Simulation summary

WMoS₂Se₂ (P6̄m2), (0001) plane strained biaxially by -3% by rev-vdW-DF2 -> energy difference ΔE with respect to the unstrained lattice 28.88 meV/atom, direction-averaged in-plane stress σ_ip (positive for tension) -8.319 GPa
BiTe (R3̄m), under biaxial strain of +2.25% in the (0001) plane, other dimensions fixed by GFN1-xTB (tight binding) (remark: doubtful: it relaxed to a cell whose proportions differ from the given one's by over 8%) -> energy difference ΔE with respect to the unstrained lattice 25.44 meV/atom, direction-averaged in-plane stress σ_ip (positive for tension) 5.768 GPa
PtNi₃SiGe₃ (Pm), -0.8% [001] uniaxial strain by SevenNet-0 (machine-learned potential) -> energy difference ΔE with respect to the unstrained lattice 0.184 meV/atom, uniaxial stress (tension positive) -0.531 GPa
high tridymite (SiO₂), (0001) plane strained biaxially by -1.2% by GGA-PBEsol -> energy difference ΔE with respect to the unstrained lattice 4.655 meV/atom, direction-averaged in-plane stress σ_ip (positive for tension) -3.435 GPa
Li₃Cu₄NbO₈ (C2/m), -1.2% [001] uniaxial strain by MACE-MPA-0 (machine-learned potential) -> energy difference ΔE with respect to the unstrained lattice 0.701 meV/atom, uniaxial stress (tension positive) -1.879 GPa
Ni₂AlAs (Pmn2₁), under biaxial strain of +1.6% in the (001) plane, other dimensions fixed by PET-OMAD-S (machine-learned potential) -> energy difference ΔE with respect to the unstrained lattice 6.653 meV/atom, direction-averaged in-plane stress σ_ip (positive for tension) 4.952 GPa
AlB2-type HfB₂, -1.5% [0001] uniaxial strain by PET-OMat-S (machine-learned potential) -> energy difference ΔE with respect to the unstrained lattice 2.728 meV/atom, uniaxial stress (tension positive) -5.880 GPa
ferroelectric LiNbO3 (R3c), +1% uniaxial strain along [1-100] by GGA-PBE -> energy difference ΔE with respect to the unstrained lattice 0.409 meV/atom, uniaxial stress (tension positive) 1.476 GPa
Mn₄Ir₃RhSi₄ (Pm), -0.8% [010] uniaxial strain by PET-OMat-S (machine-learned potential) -> energy difference ΔE with respect to the unstrained lattice 0.546 meV/atom, uniaxial stress (tension positive) -1.537 GPa
Co₃Ni₂Si₁₀ (Immm), (100) plane strained biaxially by -1% by GGA-PBE -> energy difference ΔE with respect to the unstrained lattice 2.862 meV/atom, direction-averaged in-plane stress σ_ip (positive for tension) -3.281 GPa
In₃GaSe₂S₂ (P3m1), (0001) plane strained biaxially by +1.5% by PBE+D3(BJ) -> energy difference ΔE with respect to the unstrained lattice 2.796 meV/atom, direction-averaged in-plane stress σ_ip (positive for tension) 1.240 GPa
SnMoSe₄, free-standing 2D crystal, uniaxial strain ε_yy = +0.8%, y in-plane and ⊥ shortest lattice vector by GGA-PBE (remark: doubtful) -> energy difference ΔE with respect to the unstrained lattice 0.302 meV/atom
HgZnSTe (P3m1), under biaxial strain of +1.5% in the (0001) plane, other dimensions fixed by revPBE -> energy difference ΔE with respect to the unstrained lattice 4.441 meV/atom, direction-averaged in-plane stress σ_ip (positive for tension) 1.482 GPa
ZrSnS₂Se₂ (C2), +1.5% [010] uniaxial strain by GGA-PBEsol (remark: doubtful: it relaxed to a cell whose proportions differ from the given one's by over 8%) -> energy difference ΔE with respect to the unstrained lattice 0.208 meV/atom, uniaxial stress (tension positive) 0.153 GPa
PdAu (R3̄m), (0001) plane strained biaxially by -1% by EAM (force field) -> energy difference ΔE with respect to the unstrained lattice 2.317 meV/atom, direction-averaged in-plane stress σ_ip (positive for tension) -2.407 GPa
Ba₂LaCu₂TlO₇ (Pmm2), +0.5% [001] uniaxial strain by GGA-PBEsol -> energy difference ΔE with respect to the unstrained lattice 0.133 meV/atom, uniaxial stress (tension positive) 0.638 GPa
NaMnO2 (P-1), -2.4% biaxial strain in the (001) plane by GGA-PBEsol (remark: doubtful) -> energy difference ΔE with respect to the unstrained lattice 10.02 meV/atom
perovskite Ti₃AlN, (001) plane strained biaxially by +0.75% by GGA-PBE -> energy difference ΔE with respect to the unstrained lattice 0.507 meV/atom, direction-averaged in-plane stress σ_ip (positive for tension) 1.046 GPa
Ta2MoCo9 (R3m), +0.8% biaxial strain in the (0001) plane by MACE-MPA-0 (machine-learned potential) -> energy difference ΔE with respect to the unstrained lattice 2.207 meV/atom, direction-averaged in-plane stress σ_ip (positive for tension) 3.637 GPa
InAlO3 (R3c), +1.5% biaxial strain in the (0001) plane by SevenNet-l3i5 (machine-learned potential) -> energy difference ΔE with respect to the unstrained lattice 6.281 meV/atom, direction-averaged in-plane stress σ_ip (positive for tension) 6.203 GPa
SnSi5C6 (P3m1), -4.5% biaxial strain in the (0001) plane, other dimensions held by GGA-PBE -> energy difference ΔE with respect to the unstrained lattice 83.04 meV/atom, direction-averaged in-plane stress σ_ip (positive for tension) -28.41 GPa
HfZrSe4 (P-3m1), +2.25% biaxial strain in the (0001) plane, other dimensions held by PBE+D3(BJ) -> energy difference ΔE with respect to the unstrained lattice 10.18 meV/atom, direction-averaged in-plane stress σ_ip (positive for tension) 2.899 GPa
Cu₂TlSe₂O₁₀ (C2/m), (001) plane strained biaxially by +3% by SevenNet-0 (machine-learned potential) (remark: doubtful: it relaxed to a cell whose proportions differ from the given one's by over 8%) -> energy difference ΔE with respect to the unstrained lattice 2.998 meV/atom, direction-averaged in-plane stress σ_ip (positive for tension) 0.925 GPa
chalcopyrite MgSiN₂, under biaxial strain of -3.6% in the (001) plane, other dimensions fixed by CHGNet 0.3.0 (machine-learned potential) -> energy difference ΔE with respect to the unstrained lattice 30.47 meV/atom, direction-averaged in-plane stress σ_ip (positive for tension) -14.02 GPa
La₂WO₆ (I4̄2m), (001) plane strained biaxially by +2% by CHGNet 0.3.0 (machine-learned potential) -> energy difference ΔE with respect to the unstrained lattice 4.222 meV/atom, direction-averaged in-plane stress σ_ip (positive for tension) 1.867 GPa
ZrTiSe₄ (I4̄m2), +3% [100] uniaxial strain by PET-MAD-S 1.6 (machine-learned potential) -> energy difference ΔE with respect to the unstrained lattice 11.16 meV/atom, uniaxial stress (tension positive) 4.656 GPa
Sn₂GeTe₃ (P3̄m1), under biaxial strain of +1.6% in the (101̄0) plane, other dimensions fixed by GGA-PBEsol -> energy difference ΔE with respect to the unstrained lattice 5.111 meV/atom, direction-averaged in-plane stress σ_ip (positive for tension) 1.825 GPa
Cd2STe (P3m1), +1.5% biaxial strain in the (0001) plane by Stillinger-Weber (force field) -> energy difference ΔE with respect to the unstrained lattice 3.827 meV/atom, direction-averaged in-plane stress σ_ip (positive for tension) 1.402 GPa
NbAs (I4₁md), (100) plane strained biaxially by +3% by GGA-PBE -> energy difference ΔE with respect to the unstrained lattice 22.44 meV/atom, direction-averaged in-plane stress σ_ip (positive for tension) 6.597 GPa
YLu₂ScO₆ (R3), (112̄0) plane strained biaxially by -1% by GGA-PBEsol -> energy difference ΔE with respect to the unstrained lattice 2.378 meV/atom, direction-averaged in-plane stress σ_ip (positive for tension) -2.468 GPa
Na3As (Fm-3m), -1.5% uniaxial strain along [110] by GGA-PBEsol -> energy difference ΔE with respect to the unstrained lattice 0.663 meV/atom, uniaxial stress (tension positive) -0.455 GPa
Mn₂AuZn (P4/mmm), -1% [110] uniaxial strain by SevenNet-l3i5 (machine-learned potential) (remark: doubtful: it relaxed to a cell whose proportions differ from the given one's by over 8%) -> energy difference ΔE with respect to the unstrained lattice 0.489 meV/atom, uniaxial stress (tension positive) -0.985 GPa